- vacant O site near the interface of orthorhombic-phase Hf0.5Zr0.5O2(100) on amorphous Al2O3, 1.9 Å into the amorphous Al2O3 from interface 2, at a site bonded to 3 Al, Fermi level at the VBM of orthorhombic Hf0.5Zr0.5O2, against O2 molecules: r2SCAN (remark: one site in one model; a lower structure may be missing; not checked against measurements) formation energy (charge +2) 0.58 eV
- CH3CHI/Ru(0001) with 1.9 EtCp nm⁻² preadsorbed, periodic surface cell of 1.59 square nanometres: rev-vdW-DF2 (remark: this method missed its lab check on clean surfaces) formation energy (against CH4(g), HI(g) and H2(g)) 2.08 eV
- atomic H adsorbed on Si-terminated C54-TiSi2(111) precovered with 6.6 I per nm², 1.36 nm² cell: RPBE//rev-vdW-DF2 (remark: the same calculation in rev-vdW-DF2 missed its lab check on clean surfaces; the surface itself rearranges) formation energy (against H2(g)) 0.20 eV, change in adsorption energy from the clean surface (positive if weaker) 0.33 eV
- NH2(ads) on O-precovered Ir(111) with an O areal density of 9.7 × 10^14 cm⁻², periodic surface cell of 1.03 square nanometres: RPBE//rev-vdW-DF2 (remark: the same calculation in rev-vdW-DF2 missed its lab check on clean surfaces; the layer rearranges into a higher form than its reference, and a lower one may exist; the search may have missed a lower arrangement of the layer) formation energy (against NH3(g) and H2(g)) 1.01 eV, change in adsorption energy from the clean surface (positive if weaker) 0.93 eV
- Al(iPr-amd)(C2H5) adsorbed on Al/Cu-terminated η2-CuAl(001) (axes b < c < a), iPr-amd: N,N'-diisopropylacetamidinate: RPBE//rev-vdW-DF2 (remark: the same calculation in rev-vdW-DF2 missed its lab check) formation energy (against Al(s), CH4(g), NH3(g) and H2(g)) 9.30 eV
- Ga on As's site near the interface of Al2O3 on As-terminated GaAs(001), 6.5 Å into the GaAs from interface 2, the lower As-terminated (001) face of GaAs against Al2O3, at a site bonded to 4 Ga, Fermi level at the VBM of GaAs, against α-Ga and grey As: HSE06 (remark: one site in one model; a hybrid's energy for a metal is a doubtful reference; not checked against measurements) formation energy (charge -1) 2.89 eV, formation energy (charge -2) 3.69 eV
- Al(CH3)2 on Al-terminated NiAl(100): optB88-vdW//rev-vdW-DF2 (remark: the same calculation in rev-vdW-DF2 missed its lab check) formation energy (against Al(s), CH4(g) and H2(g)) -0.11 eV
- CHCHC on Si/Ti-terminated Ti5Si3(0001): rev-vdW-DF2 (remark: this method missed its lab check; the program warned about an electronic state) formation energy (against CH4(g) and H2(g)) 2.03 eV
- Ta(NH3)Cp2 adsorbed on N-terminated ε-TaN(10-11): RPBE//rev-vdW-DF2 (remark: the same calculation in rev-vdW-DF2 missed its lab check) formation energy (against Ta(s), CH4(g), NH3(g) and H2(g)) 11.88 eV
- CH3CH(CH2)CH3 on Al-terminated Ni2Al3(10-11): optB88-vdW//rev-vdW-DF2 (remark: the same calculation in rev-vdW-DF2 missed its lab check) formation energy (against CH4(g) and H2(g)) 1.47 eV
- SiH3 on NbSi2(10-12) with Si termination and an Br precoverage of 6.5 per nm², periodic surface cell of 1.53 square nanometres: rev-vdW-DF2 (remark: this method missed its lab check on clean surfaces; the surface itself rearranges) formation energy (against SiH4(g) and H2(g)) -0.26 eV, change in adsorption energy from the clean surface (positive if weaker) 0.65 eV
- interstitial H near the interface of HfO2 on In-terminated InAs(001), 2.1 Å into the InAs from interface 1, the upper cation-terminated (001) face of InAs against HfO2, bonded to 1 As at charge +1, bonded to 1 In at charge -1, Fermi level at the VBM of InAs, against H2 molecules: HISS (remark: one site in one model; not checked against measurements) formation energy (charge +1) -0.22 eV, formation energy (charge 0) 1.12 eV, formation energy (charge -1) 2.20 eV
- V_O near the a-ZrO2/a-SiO2 interface, 4.0 Å into the amorphous ZrO2 from interface 2, site bonded to 3 Zr, EF at the VBM of amorphous ZrO2, vs. O2 molecules: HISS (remark: one site in one model; a nearby site is lower; a lower state of another sort isn't counted; a lower structure may be missing; not checked against measurements) formation energy (charge +2) -1.23 eV
- C adatom on Mo(321) precovered with 18.9 O atoms per nm², periodic surface cell of 1.11 square nanometres: optB88-vdW//rev-vdW-DF2 (remark: the same calculation in rev-vdW-DF2 missed its lab check on clean surfaces; the surface itself rearranges; the layer rearranges into a higher form than its reference, and a lower one may exist; the layer has a lower arrangement that the search missed; may include a further rebuilding of the surface) formation energy (against CH4(g) and H2(g)) 0.88 eV, change in adsorption energy from the clean surface (positive if weaker) -0.15 eV
- CHCHCCHCHCHO_ads on rhodium (100): optB88-vdW//rev-vdW-DF2 (remark: the same calculation in rev-vdW-DF2 missed its lab check) formation energy (against CH4(g), H2O(g) and H2(g)) 5.03 eV
- CH3CH2CH at Al-terminated ZrAl3(110) (D0₂₃ phase): r²SCAN+rVV10//rev-vdW-DF2 (remark: the same calculation in rev-vdW-DF2 missed its lab check) formation energy (against CH4(g) and H2(g)) 1.91 eV
- atomic Ru adsorbed on Ru/Si-terminated CsCl-type RuSi(110) precovered with 4.1 F per nm², periodic surface cell of 0.97 square nanometres: rev-vdW-DF2 (remark: this method missed its lab check on clean surfaces; the surface itself rearranges) formation energy (against Ru(s)) 1.63 eV, change in adsorption energy from the clean surface (positive if weaker) -0.23 eV
- atomic Al adsorbed on Al/Rh-terminated RhAl(110) precovered with 4.0 Cl per nm², 1.01 nm² cell: RPBE//rev-vdW-DF2 (remark: the same calculation in rev-vdW-DF2 missed its lab check on clean surfaces; the layer rearranges into a higher form than its reference, and a lower one may exist; an adsorbed state may be short-lived) formation energy (against Al(s)) -0.03 eV, change in adsorption energy from the clean surface (positive if weaker) 0.34 eV
- Ga vacancy point defect near the junction of GaN(0001) and Al0.5Ga0.5N lattice-coherent with it in the plane, 6.0 Å into the Al0.5Ga0.5N from interface 2, the N face, (000-1), of GaN against Al0.5Ga0.5N, at a site bonded to 4 N, Fermi level at the VBM of GaN, against α-Ga: HSE06 (remark: one site in one model; the defect moves or rebonds away from this site; not converged with the cell's size; a hybrid's energy for a metal is a doubtful reference; not checked against measurements) formation energy (charge +4) 6.52 eV
- N on O's site in amorphous In-Zn oxide (In:Zn = 1:2), at an O site originally bonded to Zn at 1.94 Å, In at 2.17 Å, In at 2.17 Å, Zn at 2.32 Å, Fermi level at the conduction band minimum, against ½N2 and ½O2: r2SCAN (remark: a learned potential made the glass; not checked against measurements, and a related check on crystals missed; one site in one model; includes a lasting rearrangement of the glass) formation energy (charge +1) 5.43 eV, formation energy (charge -1) 4.47 eV
- NH2* on Si-terminated tetragonal MoSi2(112) precovered with 16.9 Si*/nm², periodic surface cell of 1.24 square nanometres: RPBE//rev-vdW-DF2 (remark: the same calculation in rev-vdW-DF2 missed its lab check on clean surfaces; the surface itself rearranges; the layer rearranges into a lower form than its reference) formation energy (against NH3(g) and H2(g)) -0.54 eV, change in adsorption energy from the clean surface (positive if weaker) 0.16 eV
- O vacancy close to the interface between SiO2 and 4H-SiC(1-100), 0.4 Å into the amorphous SiO2 from interface 1, at a site bonded to 2 Si, Fermi level at the VBM of 4H-SiC, against O2 molecules: r2SCAN (remark: one site in one model; its rebonding leaves an atom further out short of a bond; involves a charge that breaks a bond of the interface's own; not checked against measurements) formation energy (charge -1) 7.57 eV, formation energy (charge -2) 10.41 eV
- interstitial O in amorphous Ga-Zn oxide (Ga:Zn = 2:1), at a site where it rests at charge 0 as a peroxide ion, with O bonded to Ga at 1.95 Å, Zn at 2.03 Å, Ga at 2.03 Å, and O bonded to Ga at 1.99 Å, Zn at 2.22 Å, Fermi level at the conduction band minimum, against ½O2: DD-PBE0 (remark: a learned potential made the glass; not checked against measurements, and a related check on crystals missed; a single hole may be bound too weakly; one site in one model; a lower form of another sort isn't counted) formation energy (charge -1) -0.24 eV
- an As vacancy near the interface of Al2O3 on In-terminated InAs(001), 2.0 Å into the InAs from interface 1, the upper cation-terminated (001) face of InAs against Al2O3, at a site bonded to 4 In, Fermi level at the VBM of InAs, against grey As: HISS (remark: one site in one model; includes a wider rearrangement of the stack; the defect moves or rebonds away from this site; a charge may be bound only by the small cell; not checked against measurements) formation energy (charge 0) 2.34 eV